First-principles data

Compound; Case; Method; Remark; Shortest Al–O bond length [Å]; Longest Al–O bond length [Å]; Interatomic distance of the Al-S bond (substrate to adsorbate) [Å]
pristine am-Al2O3 surface; "surface Al atom (bonded to 3 O, and to S of the adsorbate; level with the adsorbate-free surface's top heavy atom) beside reacted H2S (split into SH (on Al) and H (on O)), adsorbed at an areal density of 0.90/nm²"; r²SCAN+rVV10; "one small patch, and a learned potential made the glass; other products may be lower"; 1.71; 1.83; 2.21